DFT results

## first transition state in the aqueous cleavage of the B-O bond of B(OH)2-OSi(OH)3 (a cluster model of borosilicate glass) by HF, 1 further explicit water, etchant at 1 mol/L, associative path; at this point: B-F forms and H transfer
B3LYP-D4/C-PCM results
B-O bond distance (bond to the leaving group): 1.418 Å
imag. freq. (abs. value): 381 cm^-1
length of the forming B–F bond: 1.833 Å
∠(incoming group···central atom–leaving group): 100 degrees